Computed values

Formula, System, Theory, Remark, Result
clean Si(001)-2×1, "reaction AsH3(g) → AsH2* + H* (dissociative adsorption) at the two atoms of one dimer (bare Si and bare Si), 2.36 nm² cell", rev-vdW-DF2//r2SCAN+rVV10, r2SCAN+rVV10 missed its lab check on barriers, "activation barrier relative to the adsorbed state 0.56 eV; ΔETS with reactants at infinite separation as reference -0.30 eV; reverse barrier height Eb,rev 1.99 eV"
amorphous TiO₂ surface with an OH density of 4.1 nm⁻², "reaction Mo(MeCp)(CO)2(NO) → Mo(CO)2(NO)* + MeCp* (Mo(MeCp)(CO)2(NO) = dicarbonyl(methylcyclopentadienyl)(nitrosyl)molybdenum), 1.46 nm² supercell", HSE06-D3(BJ)//r2SCAN+rVV10, r2SCAN+rVV10 missed its lab check on barriers; a lower path may exist; one patch of a glass that a learned potential made; the saddle may be that of another motion, activation energy from the adsorbed state 2.00 eV; ΔE‡ relative to the separated reactants 0.80 eV
Si(001)-(2×1):H, "reaction GaCl3(g) + H* → GaCl2* + HCl(g) (exchange with a surface group; the two bonds swap partners) at a surface Ge atom next to Si, 2.36 nm² surface cell", RPBE//r2SCAN+rVV10, not checked against measurements, activation barrier relative to the adsorbed state 1.13 eV; ΔETS with reactants at infinite separation as reference 1.22 eV; reverse activation energy from the adsorbed products 0.78 eV; effective energy barrier including the desorption step (largest climb from any state to any later state) 1.22 eV
(0001) surface of β-Si₃N₄ covered by 6.0 NH₂ and 6.0 NH per nm², "reaction N-H* + BCl3 → N-BCl2* + HCl (first ligand exchange), 1.50 nm² surface cell", r2SCAN+rVV10, this method missed its lab check on barriers; the saddle may be that of another motion, activation barrier relative to the adsorbed state 0.91 eV; ΔETS with reactants at infinite separation as reference -0.76 eV; reverse activation energy from the adsorbed products 0.18 eV
2×1-reconstructed clean Si(001), "reaction SiH3CH3(g) → SiH2CH3* + H* (dissociative adsorption; SiH2CH3 goes to the P atom and H to the Si atom) at the two atoms of one dimer (bare Si and bare P), 2.36 nm² surface cell", rev-vdW-DF2//r2SCAN+rVV10, r2SCAN+rVV10 missed its lab check on barriers, "activation barrier relative to the adsorbed state 0.30 eV; ΔETS with reactants at infinite separation as reference -0.01 eV; reverse barrier height Eb,rev 1.57 eV; overall activation energy, largest rise from any state to a later one 0.30 eV"
α-cristobalite SiO2(101) with 4.9 single silanols per nm², "etch step (*O)2TiF2 + HCl(g) → (*O)TiClF2 + *OH (HCl breaking the Ti-O back bond; once the site has reacted with 1 HF; Ti in place of the reacting Si atom; the site also has a dative bond to *OH), 1.63 nm² cell", HSE06-D3(BJ)//r2SCAN+rVV10 with a ωB97M-V cluster correction, r2SCAN+rVV10 missed its lab check on barriers, activation barrier relative to the adsorbed reactants 0.57 eV; saddle-point energy relative to the separated-reactant asymptote 0.27 eV; reverse activation energy from an intermediate 0.42 eV
amorphous MoO3 with 4.1 OH per nm² (a model of molybdenum's native oxide), "reaction Si(nPr)(OMe)3 → Si(nPr)(OMe)2* + OMe* (Si(nPr)(OMe)3 = trimethoxy(propyl)silane), 1.46 nm² cell", optB88-vdW//r2SCAN+rVV10, "r2SCAN+rVV10 missed its lab check on barriers; from a constrained structure, not a true saddle; one patch of a glass that a learned potential made", activation energy from the adsorbed state 0.67 eV; ΔE‡ relative to the separated reactants -0.54 eV
H-terminated Ge(110) except at the reaction site, "reaction GeH3C4H9(g) → GeH2C4H9* + H* (dissociative adsorption) at two bonded surface atoms (bare Ge and bare Ge), 1.36 nm² surface cell", RPBE//r2SCAN+rVV10, r2SCAN+rVV10 missed its lab check on barriers, "activation barrier relative to the adsorbed state 0.87 eV; ΔETS with reactants at infinite separation as reference 1.12 eV; reverse barrier height Eb,rev 1.83 eV; overall activation energy, largest rise from any state to a later one 1.12 eV"
clean (110) surface of RuAl, "etch step CHF3(g) → CHF2 (on 2 Ru) + F (on 1 Al and 1 Ru) (CHF3 breaking its C-F bond), 1.00 nm² surface cell", RPBE//r2SCAN+rVV10, not checked against measurements; a lower path may exist; its electronic state is in doubt; r2SCAN+rVV10's magnetism here may be an artefact, "activation barrier relative to the adsorbed state 1.45 eV; saddle-point energy relative to the separated reactants 1.56 eV; transition-state energy relative to the final state, ETS − EFS 1.71 eV; overall energy barrier (largest energy rise from any state to any later state) 1.56 eV"
clean 2×1 Si(001) with all top-layer sites occupied by antimony, "reaction Sn (adatom) + Sb (top layer) → Sn (top layer) + Sb (adatom) (an adatom's exchange into the top layer), 2.36 nm² surface cell", rev-vdW-DF2//r2SCAN+rVV10, not checked against measurements; a spin crossing wasn't calculated; the path was followed in a higher electronic state, "activation energy barrier (Ea) 0.98 eV; reverse barrier height Eb,rev 0.18 eV"
Ru(0001) with 8.9 O/nm² on the terrace, "etch step *RuO2 + *O → RuO3(g) (the Ru is an adatom, and takes O from the terrace), 1.01 nm² surface cell", RPBE//r2SCAN+rVV10, not checked against measurements, forward activation energy 0.49 eV; reverse activation energy from the adsorbed products 0.12 eV; overall activation barrier including product desorption (maximum energy increase from any state to a subsequent one) 2.34 eV
adsorbate-free m-ZrO₂(1̄11), "etch step *ZrF + HF(g) → *ZrF-F + H (on 1 O) (HF splitting its H-F bond; once the site has reacted with 1 HF), 1.33 nm² surface cell", ωB97M-V//r2SCAN+rVV10, not checked against measurements; a higher saddle may lie on the way; the saddle covers only a later part of the step, reaction barrier with respect to the path's starting point 0.06 eV; saddle-point energy relative to the separated reactants -1.45 eV; overall energy barrier (largest energy rise from any state to any later state) 0.06 eV
amorphous hydrogenated silicon nitride (SiN:H) with 20 atomic percent hydrogen (simulation cell Si₄₄N₆₂H₂₆), "reaction Si-N + H2O → Si-OH + H-N of one molecule with one Si-N bond, attack on Si bonded to 4 N, cleaving one typical 1.8 Å bond to N that links 3 Si, at 113° and 140° to that bond", rev-vdW-DF2 on r2SCAN+rVV10 geometries, "barely checked against measurements; the glass is a bond-switching model; probably about 0.2 eV too low, to judge by coupled cluster on molecules; the attacked bond doesn't fully break", reaction barrier measured from the molecule's most stable state beside the bond 2.20 eV
"H-covered Si(001)-2×1, with one C atom just under the site", "reaction Ge2H6(g) + H* → GeH3* + GeH4(g) (exchange with a surface group; the molecule's Ge atom gives one of its own H atoms to the leaving group, and takes the surface's) at a surface Si atom, 2.36 nm² cell", RPBE//r2SCAN+rVV10, not checked against measurements, activation barrier relative to the adsorbed state 1.24 eV; ΔETS with reactants at infinite separation as reference 1.61 eV; reverse activation energy from the adsorbed products 1.31 eV; effective energy barrier including the desorption step (largest climb from any state to any later state) 1.61 eV
amorphous SiO₂ with one OH group per six Si atoms (Si₃₆O₇₅H₆ model), "reaction Si-OH + NH3 → Si-NH2 + H2O of one molecule with one Si-OH bond, at one Si–O–H site with a 114° angle, chosen for a low-energy product, scissile bond 1.62 Å, 4 O on the attacked Si, 1 H and 1 Si on the leaving O", rev-vdW-DF2 on r2SCAN+rVV10 geometries, "barely checked against measurements; the glass is a bond-switching model; other bonds change too; probably about 0.2 eV too low, to judge by coupled cluster on molecules; the highest of 2 saddles; includes the molecule's move from another atom, where it may react more easily", reaction barrier measured from the molecule's most stable state beside the bond 1.71 eV
Ga₂O₃ in non-crystalline form, "reaction Ga-O + H2O → Ga-OH + H-O of one molecule with one Ga-O bond, attack at the Ga of one GaO4 unit, 1.79 Å bond picked for low final-state energy, leaving O shared by 2 Ga with a bridging angle of 103°", r2SCAN+rVV10, "barely checked against measurements; a learned potential made the glass; other bonds change too; probably about 0.2 eV too low, to judge by coupled cluster on molecules; the search is unsure in glasses with a metal; includes the molecule's move from another atom, where it may react more easily; the attacked bond doesn't fully break", reaction barrier measured from the molecule's most stable state beside the bond 0.62 eV